Relaxed structures from a DFT study of the aqueous cleavage of the Si-O bond of SiF3-OSi(OH)F2 (a cluster model of SiO2) by water; 3 further explicit waters

They can include metastable forms and fragments. Learned potentials proposed many of the starting structures.

The products' complex (5 F, 9 H, 6 O and 2 Si atoms, singlet), relaxed in B3LYP-D4 in a continuum of water:
22
pbc="F F F"
O -2.097 -0.734 -1.178
Si -0.887 -1.605 -1.779
F -1.504 -3.057 -2.068
F -0.457 -1.093 -3.236
O 0.455 -1.687 -0.911
Si 2.148 1.142 -1.051
F 2.276 0.507 0.399
F 3.17 2.365 -1.07
F 2.751 0.11 -2.095
O -0.36 0.719 2.537
O 0.685 1.601 -1.44
O 0.412 -1.804 1.685
O -1.355 1.465 0.143
H -1.901 0.101 -0.672
H -1.05 1.256 1.066
H -0.964 0.744 3.298
H 0.42 -1.745 0.097
H -1.94 2.236 0.205
H 0.113 -0.935 2.043
H -0.222 -2.454 2.025
H -0.102 1.619 -0.804
H 0.409 1.248 2.807
